DFT results

The (110) surface of Ti2TaFe [P4/mmm] (8.4 Å film) was studied in r2SCAN meta-GGA, where its density of states within about 0.2 eV of the Fermi level equals 0.888 states/eV per atom.